We ran DFT-PBEsol on rhombohedral Zn4Sc2YMg (space group R-3m) and found that its heat of formation is -0.30 eV atom⁻¹. When a (100)-oriented surface of tetragonal CdNa2SiSe4 (space group I-4) (t_film = 16.7 Å) is calculated with HSEsol, the ionisation energy is 6.26 eV. When a substitutional Hg impurity at the Ag site in orthorhombic CdAg2Ca5 (space group Fmmm) (site fraction 1/8) is calculated with optB88-vdW (remark: doubtful: it includes the strain energy of another functional's geometry), the energy of substitution is -0.54 eV. When a substitutional Hf impurity at the Ti site in tetragonal AuTi (space group P4/mmm) (site fraction 1/16) is calculated with BEEF-vdW, the DOS within ~0.4 eV of EF is 1.265 states/eV per atom.